Calculated properties

Within GGA-PBEsol, a neutral S vacancy (next to 1 Nb and 2 Sn) in a sheet of NbSn2S6 (27-atom cell) is found to have a height difference Δz between the highest and lowest atoms of 3.201 Å, a mean outward relaxation of the nearest neighbours around the defect of 0.057 Å and a maximum host-atom displacement of 0.436 Å.
A film, in (001) orientation, of TlCO2H (about 9 Å thick, with Se for the outermost O) was studied in GGA-PBEsol, where its height difference Δz between the highest and lowest atoms equals 8.818 Å and its minimum distance d_min from a substitution site to any atom in the rest of the slab equals 1.854 Å.
A neutral Cl-on-Ge antisite in a sheet of Y2GeCl2 (45-atom cell) was studied in r²SCAN, where its height difference Δz between the highest and lowest atoms equals 6.434 Å, its mean outward relaxation of the nearest neighbours around the defect equals 0.146 Å and its maximum host-atom displacement equals 0.166 Å.
A neutral Se vacancy (site 2 of 2) in a sheet of Hf2S3Se (36-atom cell) was studied in r²SCAN, where its height difference Δz between the highest and lowest atoms equals 3.190 Å, its mean outward relaxation of the nearest neighbours around the defect equals 0.357 Å and its maximum host-atom displacement equals 0.372 Å.
Within GGA-PBEsol, a neutral Sn vacancy (site 2 of 2) in a sheet of SnGeSe2 (32-atom cell) is found to have a height difference Δz between the highest and lowest atoms of 3.057 Å, a mean outward relaxation of the nearest neighbours around the defect of 0.185 Å and a maximum host-atom displacement of 0.380 Å.
Within r²SCAN, Cl replacing Te (Cl_{Te}) in a sheet of Sc2PTe2 (12.5% Cl) is found to have a height difference Δz between the highest and lowest atoms of 6.838 Å, an average distance from the dopant site to its 3 nearest neighbors of 2.589 Å and a relative change in area per atom of 0.204 %.
Within HSE, O replacing S (O_{S}) in a sheet of BiSF (8.33% O) is found to have a height difference Δz between the highest and lowest atoms of 2.666 Å, an average distance from the dopant site to its 3 nearest neighbors of 2.264 Å and a relative change in area per atom of -1.092 %.
A neutral Te-on-Se antisite in a sheet of Sb2SeTe2 (20-atom cell) was studied in r²SCAN, where its height difference Δz between the highest and lowest atoms equals 7.574 Å, its mean outward relaxation of the nearest neighbours around the defect equals 0.020 Å and its maximum host-atom displacement equals 0.166 Å.
Within HSE, S replacing Te (S_{Te}) in a sheet of Zr3Se4Te2 (25% S) is found to have a height difference Δz between the highest and lowest atoms of 3.740 Å, an average distance from the dopant site to its 3 nearest neighbors of 2.559 Å and a relative change in area per atom of -1.377 %.
Within GGA-PBEsol, a neutral Mn vacancy (V_{Mn}) in a sheet of MnSbTe (36-atom cell) is found to have a height difference Δz between the highest and lowest atoms of 3.798 Å, a mean outward relaxation of the nearest neighbours around the defect of -0.328 Å and a maximum host-atom displacement of 1.010 Å.
Within r²SCAN, a neutral Hf vacancy (V_{Hf}) (8-fold site) in a sheet of Hf3Se2 (20-atom cell) is found to have a height difference Δz between the highest and lowest atoms of 5.584 Å, a mean outward relaxation of the nearest neighbours around the defect of -0.102 Å and a maximum host-atom displacement of 0.186 Å.
A neutral S-on-Bi antisite (S_{Bi}) (3-fold site) in a sheet of ordered BiSbS1.5Se1.5 (30-atom cell) was studied in HSE, where its height difference Δz between the highest and lowest atoms equals 5.931 Å, its mean outward relaxation of the nearest neighbours around the defect equals 0.015 Å and its maximum host-atom displacement equals 0.919 Å.
A neutral Se vacancy (Vac_{Se}) (next to 1 V and 2 W) in a sheet of WMoVSe6 (27-atom cell) was studied in r²SCAN, where its height difference Δz between the highest and lowest atoms equals 3.416 Å, its mean outward relaxation of the nearest neighbours around the defect equals 0.043 Å and its maximum host-atom displacement equals 0.110 Å.
An atomically thin sheet of Sb3Se4 [#12] (1 layer) was studied in r²SCAN+D3(BJ), where its height difference Δz between the highest and lowest atoms equals 10.02 Å, its lattice constant a equals 3.939 Å and its lattice parameter b equals 7.648 Å.
Within GGA-PBEsol, Sc substituting for Mo (site 4 of 5) in a sheet of Mo5Se8Te2 (10% Sc) is found to have a height difference Δz between the highest and lowest atoms of 3.834 Å, an average distance from the dopant site to its 6 nearest neighbors of 2.620 Å and a relative change in area per atom of 2.730 %.
Within HSE, a neutral Mo vacancy (V_{Mo}) (next to 1 S and 5 Se) in a sheet of Mo3S2Se4 (27-atom cell) is found to have a height difference Δz between the highest and lowest atoms of 3.478 Å, a mean outward relaxation of the nearest neighbours around the defect of -0.114 Å and a maximum host-atom displacement of 0.333 Å.